DFT results

crystal & space group & system & functional & result \\
\hline
PdNiCu$_2$ & R$\bar{3}$m & (10$\bar{1}$0) facet, slab thickness = 6.0 Å & WC & DOS near E$_F$ (about ±0.2 eV) 0.962 states/eV per atom; degree of spin polarisation around E$_F$ -44.69 %; maximum spin magnetic moment on a single atom 0.645 μB \\
MgLa$_2$Au$_3$Ga$_4$ & P$\bar{4}$m2 & - & BEEF-vdW & DOS near E$_F$ (about ±0.4 eV) 0.541 states/eV per atom \\
Y$_5$CuGa$_4$ & P4/mmm & (1 1 0) facet, slab thickness = 4.9 Å & HISS & work function Φ 3.22 eV \\
Ta$_5$W & Cmmm & neutral tungsten vacancy, supercell of 24 atoms & TM & DOS near E$_F$ (about ±0.4 eV) 1.144 states/eV per atom \\